First-principles data

We ran HSE on a neutral C vacancy (next to 3 Ta and 3 W) in Ta$_5$W$_2$VC$_8$ (Cm, No. 8) (48-atom supercell, referenced to the pure elements) (remark: doubtful: it includes the strain energy of another functional's geometry) and found that its energy of formation is -0.32 eV. We ran optB88-vdW on a neutral Y vacancy in La$_2$YSn (P4/mmm, No. 123) (32-atom supercell, referenced to the pure elements) (remark: doubtful: it includes the strain energy of another functional's geometry) and found that its energy of formation is 1.03 eV. We ran r²SCAN on a neutral Cu-on-Ag antisite in AuAgCu2 (Pmmm) (32-atom cell, from the pure elements) and found that its energy of formation is 0.01 eV. When a neutral Ru-on-Cu antisite in NbRu2Cu (P4/mmm) (32-atom cell, from the pure elements) is calculated with r²SCAN, the energy of formation is -0.30 eV.